We ran r2SCAN+U and HSE06 on Mo3Ca2O8 (space group P63mc) and found that its elastic constant (C11) is 224 GPa, its elastic constant (C12) is 132 GPa, its elastic constant (C13) is 87.8 GPa, its elastic constant (C33) is 123 GPa and its elastic constant (C44) is 29.2 GPa.
We ran r2SCAN+U and HSE06 on CsVO5P (space group P212121) and found that its elastic constant (C11) is 39.5 GPa, its elastic constant (C12) is 17.8 GPa, its elastic constant (C13) is 12.1 GPa, its elastic constant (C22) is 44.7 GPa, its elastic constant (C23) is 32.1 GPa and its elastic constant (C33) is 54.7 GPa.
We ran r2SCAN meta-GGA on stillwellite-type PrGeBO5 (space group P31) and found that its elastic constant (C15) is 0.1 GPa.
We ran r2SCAN meta-GGA on K3V5O14 (space group P31m) and found that its elastic constant (C11) is 139 GPa, its elastic constant (C12) is 74.8 GPa, its elastic constant (C13) is 22.8 GPa, its elastic constant (C33) is 26.7 GPa, its elastic constant (C44) is 13.9 GPa and its elastic constant (C15) is 0.4 GPa.
When Ga2AlAsTe3 (space group Cm) is calculated with r2SCAN+rVV10 and r2SCAN, the elastic constant (C46) is 6.0 GPa.
We ran r2SCAN meta-GGA on B8O (space group Cm) and found that its elastic constant (C46) is -19.6 GPa.
We ran r2SCAN meta-GGA on TiAg2BaS4 (space group I222) and found that its elastic constant (C44) is 14.1 GPa, its elastic constant (C55) is 10.0 GPa and its elastic constant (C66) is 19.3 GPa.
We ran r2SCAN+U and HSE06 on NbCrO4 (space group I41md) and found that its elastic constant (C11) is 465 GPa, its elastic constant (C12) is 25.8 GPa, its elastic constant (C13) is 154 GPa, its elastic constant (C33) is 432 GPa, its elastic constant (C44) is 111 GPa and its elastic constant (C66) is 42.9 GPa.
When LiKN2H4S2O6 (space group P21) is calculated with r2SCAN meta-GGA, the elastic constant (C44) is 15.8 GPa, the elastic constant (C55) is 14.3 GPa, the elastic constant (C66) is 14.7 GPa, the elastic constant (C15) is 1.5 GPa, the elastic constant (C25) is 1.0 GPa and the elastic constant (C35) is 0.0 GPa.
When NbTaLi2O6 (space group R3) is calculated with r2SCAN meta-GGA, the elastic constant (C11) is 223 GPa, the elastic constant (C12) is 59.4 GPa, the elastic constant (C13) is 76.7 GPa, the elastic constant (C33) is 263 GPa, the elastic constant (C44) is 75.3 GPa and the elastic constant (C14) is 3.7 GPa.
We ran r2SCAN meta-GGA on NaGe2N3 (space group Cmc21) and found that its elastic constant (C44) is 102 GPa, its elastic constant (C55) is 68.6 GPa and its elastic constant (C66) is 65.6 GPa.
When MoVO5 (space group Cm) is calculated with r2SCAN+U+rVV10 and HSE06, the elastic constant (C44) is 43.8 GPa, the elastic constant (C55) is 53.9 GPa, the elastic constant (C66) is 32.7 GPa, the elastic constant (C15) is -6.3 GPa, the elastic constant (C25) is 11.1 GPa and the elastic constant (C35) is 0.6 GPa.
We ran r2SCAN+rVV10 and r2SCAN on In7Te10 (space group R32) and found that its elastic constant (C11) is 33.0 GPa, its elastic constant (C12) is 11.1 GPa, its elastic constant (C13) is 12.1 GPa, its elastic constant (C33) is 46.9 GPa, its elastic constant (C44) is 12.3 GPa and its elastic constant (C14) is -1.4 GPa.
When LaMoO4Br (space group Pc) is calculated with r2SCAN meta-GGA, the elastic constant (C46) is 0.0 GPa.
When ZnY6Si2S14 (space group P3) is calculated with r2SCAN meta-GGA, the elastic constant (C11) is 123 GPa, the elastic constant (C12) is 45.3 GPa, the elastic constant (C13) is 58.5 GPa, the elastic constant (C33) is 78.6 GPa, the elastic constant (C44) is 44.1 GPa and the elastic constant (C14) is 2.9 GPa.
When ZnCu2SiTe2S2 (space group Fmm2) is calculated with r2SCAN meta-GGA, the elastic constant (C11) is 106 GPa, the elastic constant (C12) is 29.1 GPa, the elastic constant (C13) is 54.6 GPa, the elastic constant (C22) is 131 GPa, the elastic constant (C23) is 51.9 GPa and the elastic constant (C33) is 94.6 GPa.
We ran r2SCAN+U and HSE06 on RuFeSrO6 (space group P312) and found that its elastic constant (C11) is 220 GPa, its elastic constant (C12) is 104 GPa, its elastic constant (C13) is 63.9 GPa, its elastic constant (C33) is 116 GPa, its elastic constant (C44) is 41.9 GPa and its elastic constant (C15) is -17.3 GPa.
We ran r2SCAN+U and HSE06 on BaMn2O9P2 (space group C2) and found that its elastic constant (C46) is 11.0 GPa.
When TaMg2LaN4 (space group Pmn21) is calculated with r2SCAN meta-GGA, the elastic constant (C44) is 41.8 GPa, the elastic constant (C55) is 63.5 GPa and the elastic constant (C66) is 55.9 GPa.
We ran r2SCAN meta-GGA on Lu(CH3ON)2(HCO2)3 (space group C2) and found that its elastic constant (C11) is 81.6 GPa, its elastic constant (C12) is 33.4 GPa, its elastic constant (C13) is 31.1 GPa, its elastic constant (C22) is 47.0 GPa, its elastic constant (C23) is 27.3 GPa and its elastic constant (C33) is 70.4 GPa.
We ran r2SCAN+rVV10 and r2SCAN on La2Se2S (space group Cmc21) and found that its elastic constant (C44) is 22.8 GPa, its elastic constant (C55) is 34.1 GPa and its elastic constant (C66) is 28.4 GPa.
When CrAlInF6 (space group C2) is calculated with r2SCAN+U and HSE06, the elastic constant (C44) is 10.9 GPa, the elastic constant (C55) is 9.8 GPa, the elastic constant (C66) is 13.7 GPa, the elastic constant (C15) is 2.6 GPa, the elastic constant (C25) is -4.4 GPa and the elastic constant (C35) is -1.6 GPa.
When NaI3O8 (space group P-4) is calculated with r2SCAN meta-GGA, the elastic constant (C16) is -0.8 GPa.
When HgCu2SiSe2S2 (space group Fmm2) is calculated with r2SCAN meta-GGA, the elastic constant (C11) is 108 GPa, the elastic constant (C12) is 37.3 GPa, the elastic constant (C13) is 61.2 GPa, the elastic constant (C22) is 134 GPa, the elastic constant (C23) is 58.4 GPa and the elastic constant (C33) is 90.3 GPa.
We ran r2SCAN meta-GGA on SnBeN2 (space group Pna21) and found that its elastic constant (C11) is 306 GPa, its elastic constant (C12) is 107 GPa, its elastic constant (C13) is 91.5 GPa, its elastic constant (C22) is 313 GPa, its elastic constant (C23) is 83.9 GPa and its elastic constant (C33) is 345 GPa.
When SmBS3 (space group Pna21) is calculated with r2SCAN meta-GGA, the elastic constant (C44) is 42.9 GPa, the elastic constant (C55) is 39.8 GPa and the elastic constant (C66) is 33.4 GPa.
When B3 MgS is calculated with r2SCAN meta-GGA, the elastic constant (C11) is 75.2 GPa, the elastic constant (C12) is 52.3 GPa and the elastic constant (C44) is 32.1 GPa.
We ran r2SCAN meta-GGA on ScLiP2O7 (space group P21) and found that its elastic constant (C11) is 120 GPa, its elastic constant (C12) is 35.5 GPa, its elastic constant (C13) is 44.4 GPa, its elastic constant (C22) is 115 GPa, its elastic constant (C23) is 47.8 GPa and its elastic constant (C33) is 113 GPa.
When V3ZrO9 (space group Cc) is calculated with r2SCAN+U and HSE06, the elastic constant (C11) is 55.0 GPa, the elastic constant (C12) is 20.9 GPa, the elastic constant (C13) is 10.5 GPa, the elastic constant (C22) is 77.2 GPa, the elastic constant (C23) is 33.3 GPa and the elastic constant (C33) is 65.0 GPa.
When NdCsP4O12 (space group P21) is calculated with r2SCAN meta-GGA, the elastic constant (C11) is 97.8 GPa, the elastic constant (C12) is 35.6 GPa, the elastic constant (C13) is 27.8 GPa, the elastic constant (C22) is 90.8 GPa, the elastic constant (C23) is 33.8 GPa and the elastic constant (C33) is 78.0 GPa.
We ran r2SCAN+rVV10 and r2SCAN on AlLaBa2S5 (space group Cmc21) and found that its elastic constant (C44) is 18.6 GPa, its elastic constant (C55) is 36.3 GPa and its elastic constant (C66) is 27.5 GPa.
When Nb3LaSr3O12 (space group R3) is calculated with r2SCAN meta-GGA, the elastic constant (C15) is -7.0 GPa.